| Formula | Symmetry | System | Method | Remark | Result |
|---|---|---|---|---|---|
| α-quartz silica | - | carbon–germanium complex (C_{Si}–Ge_{Si}), net spin 1 μB at charge +1 and 0 μB at charge 0 | HISS | one vibration describes it poorly; such values missed their lab check | accepting-mode phonon energy ħΩ for charge state +1, along the +1/0 configuration coordinate 28 meV; mean number of phonons emitted (Huang–Rhys factor) on relaxing in charge state 0 from the charge +1 geometry 42; accepting-mode phonon energy ħΩ for charge state 0, along the +1/0 configuration coordinate 71 meV; luminescence band width at 0 K for capture of an electron by the defect with charge +1 0.54 eV |
| perovskite SrZrO3 with 1 Ga substituting for Zr and 1 H interstitial per 8 formula units | - | lowest arrangement found, stress-free, space group P1, pseudocubic axes a ≤ b ≤ c | DFT (LDA) | not checked against measurements | length of lattice vector a 4.030 Å; cell parameter along the b axis 4.038 Å; unit-cell edge length c 4.051 Å; cell volume divided by the number of formula units 65.92 Å³; average bond angle at the anions bridging octahedra 154.8 degrees; max. cell-angle deviation from 90° 0.7 degrees |
| ordered Hf0.5Zr0.5O2 | Pc, #7 | aluminum–aluminum complex (Al_{Zr}–Al_{Zr}), polar orthorhombic phase, Hf and Zr in alternate (001) planes, charge -1, spin 1/2, about C1 symmetry, nucleus: Hf with 7 O at 2.06 to 2.33 Å, 3.48 Å from the atom with the most spin | r²SCAN on HSE06 geometries | this charge is never the stable one | net spin within the atom's Voronoi cell -0.001 electrons |
| amorphous Si3N4 surface with 4.3 NH2 and 4.3 NH groups per nm² | - | Si atom (in a molecule with no bond to the surface; bonded to N and 3 C) of intact adsorbed SiMe3(NMe2), coverage 0.86 per nm² | PBEsol ΔSCF on r²SCAN+rVV10 geometries | not checked against measurements; one small patch, and a learned potential made the glass; the surface is metastable, as it has a lower form | Si 2p3/2 BE shift relative to gas-phase TMSDMA (Si bonded to N and 3 C) -0.64 eV |
| otherwise clean AlN(10-10) | - | reaction GaCl2* → GaCl* + Cl* (decomposition of an adsorbed fragment; the group's Cl moves to a surface Al atom that is three or more bonds from its site, and its Ga atom bonds to a surface N atom that is two bonds from its site) at two bonded surface atoms (Al-H and N-GaCl2), 1.23 nm² cell | r²SCAN+rVV10 | the surface rearranged as it relaxed | final-state Cl–Al bond length (new bond) 2.53 Å; final-state Ga–N bond length (new bond) 1.99 Å |
| wurtzite gallium nitride | - | boron–tin complex (B_{Ga}–Sn_{Ga}), charge +1, atom: B with 4 N at 1.63 to 1.69 Å, part of the defect | r²SCAN ΔSCF | such values missed their lab check, which had only other elements | B 1s core-level shift with respect to B_Ga in the 0 charge state 0.45 eV; initial-state component of the B 1s XPS chemical shift, referenced to boron substituting for gallium in the 0 charge state 0.44 eV; final-state component of the B 1s CLS (vs. B_Ga with q = 0) 0.01 eV |
| O vacancy near the interface of SiO2 on polar Al0.25Ga0.75N surfaces | - | 4.1 Å into the amorphous SiO2 from interface 2, the N face, (000-1), of Al0.25Ga0.75N against SiO2, at a site bonded to 2 Si | DFT-r2SCAN | one site in one model; a metastable level in HSE06; the same calculation in HSE06 missed its lab check | E(+2/+1) − EV, with EV of Al0.25Ga0.75N 0.52 eV; E(+1/0) − EV, with EV of Al0.25Ga0.75N 0.54 eV |
| reaction Ru(acac)2(CO)2* + H* → Ru(acac)(CO)2* + Hacac* on Al-terminated RuAl(100) | - | Hacac: acetylacetone (enol), acac: acetylacetonate | optB88-vdW//rev-vdW-DF2 | the same calculation in rev-vdW-DF2 missed its lab check; the barrier may be too low, as DFT didn't follow the whole path; the barrier may be far too high, as the path may not begin at the reactant's lowest pose; only an estimate, as no saddle converged | Ea relative to separately adsorbed reactants 1.88 eV |